Computed values

Within DFT (LDA), layered hexagonal AlN doped with 4.17 cat% Er, held flat (stress-free, one quasi-random Al46Er2N48 cell) (remark: not checked against measurements) is found to have a relative energy with respect to the wurtzite phase of 180.1 meV per formula unit.

Within hybrid DFT (HSE06), F on O's site in a stack of amorphous Ta2O5 between TiN(001) electrodes with 5.2 more O per nm² (2.0 Å from the electrode's outer plane at interface 1, at a site bonded to 1 Ta + 1 Ti, 8.6×10¹³ per cm²) (remark: one site in one model; only its sign was checked against measurements) is found to have a ΔSBH for electrons (positive = increase in effective work function) of -0.08 eV.